With r2SCAN, we obtain for TaW7 in Im-3m a bulk modulus B_0 of 309 GPa.
Calculations on PdSnTe3 in R-3m with r2SCAN+rVV10 yield a bulk modulus B_0 of 43 GPa.
Calculations on BiAsO3 in Pna21 with r2SCAN yield a bulk modulus B_0 of 28 GPa.
With LDA, we obtain for KNaCaY2ZrSb2SeCl2 in P4/nmm a bulk modulus B_0 of 49 GPa.
Calculations on MgNb2O6 in P3 with r2SCAN yield a bulk modulus B_0 of 137 GPa.
Calculations on NaCrTiO4 in P21/c with r2SCAN yield a bulk modulus B_0 of 159 GPa.
With r2SCAN, we obtain for PdPtSe2 in P42/mmc a bulk modulus B_0 of 103 GPa.
With r2SCAN, we obtain for CoNi in R-3m a bulk modulus B_0 of 215 GPa.
Calculations on Al4RhF15 in R-3 with r2SCAN yield a bulk modulus B_0 of 50 GPa.
With r2SCAN+rVV10, we obtain for Y5Ru4Te5 in P4/n a bulk modulus B_0 of 93 GPa.
With r2SCAN, we obtain for Mg2Pt5Ge in Pbam a bulk modulus B_0 of 190 GPa.
With r2SCAN, we obtain for CaHf2ZrN4 in R-3m a bulk modulus B_0 of 219 GPa.
Calculations on Sr3Sn2Se5 in C2 with r2SCAN+rVV10 yield a bulk modulus B_0 of 41 GPa.
With r2SCAN, we obtain for Zr2Si2SbSe in P4/nmm a bulk modulus B_0 of 114 GPa.
With r2SCAN+rVV10, we obtain for NaZn3InTe5 in P213 a bulk modulus B_0 of 35 GPa.
With r2SCAN+rVV10, we obtain for NaCu9 in P4/nmm a bulk modulus B_0 of 53 GPa.
Calculations on ZrTi2N in Cmmm with r2SCAN yield a bulk modulus B_0 of 148 GPa.
With r2SCAN, we obtain for NaSiSe2 in P2/c a bulk modulus B_0 of 23 GPa.
With r2SCAN, we obtain for Sc2Ti8C9 in C2/m a bulk modulus B_0 of 205 GPa.
Calculations on Na3CuTa3NbO12 in R3 with r2SCAN yield a bulk modulus B_0 of 157 GPa.
With r2SCAN, we obtain for Ti4WC5 in P63/mmc a bulk modulus B_0 of 290 GPa.
Calculations on CsPt4Si4 in I4/m with r2SCAN yield a bulk modulus B_0 of 125 GPa.
With r2SCAN+U, we obtain for NiSbAsO4 in Pbam a bulk modulus B_0 of 63 GPa.
With r2SCAN, we obtain for SrCu9In2 in P4/mbm a bulk modulus B_0 of 106 GPa.
With r2SCAN, we obtain for LaAgBiSb3O11 in P23 a bulk modulus B_0 of 131 GPa.
Calculations on Pr2Ti3O9 in P-3c1 with r2SCAN yield a bulk modulus B_0 of 190 GPa.
Calculations on Rb2MgAu9 in Pmm2 with r2SCAN yield a bulk modulus B_0 of 74 GPa.
With r2SCAN, we obtain for Sr24B7N23 in P4mm a bulk modulus B_0 of 64 GPa.
With r2SCAN+U, we obtain for Mn2Cr5SbO12 in P-1 a bulk modulus B_0 of 195 GPa.
With r2SCAN, we obtain for HfSeS in P-3m1 a bulk modulus B_0 of 26 GPa.
With PBEsol, we obtain for Si5O4N4 in Pmc21 a bulk modulus B_0 of 144 GPa.
Calculations on LiFeIr3Al in P3m1 with r2SCAN yield a bulk modulus B_0 of 222 GPa.